Simulation summary

compound & case & functional & remark & lg(k/s⁻¹) per bond from Eyring theory at 80 °C and c(etchant) = 1 mol/L \\
\hline
Zr–N bond cleavage in ZrF$_{3}$-NHZr(OH)$_{3}$ (a cluster model of an oxidized zirconium nitride surface) by HF$_{2}$⁻ in aqueous solution & with 3 extra explicit water molecules and 1 M etchant, route where the new group first attaches to the metal & PBE0-D3(BJ)/SMD//B3LYP-D4 & this method missed its lab check; the change with temperature is unreliable; the metal has fewer neighbors than in many solids, so may react far more easily than its film; the metal may hold too few waters; ωB97M-V's barriers on metals are below measured ones; forms with a further bridge, which can be much lower, were left out & 3.5 \\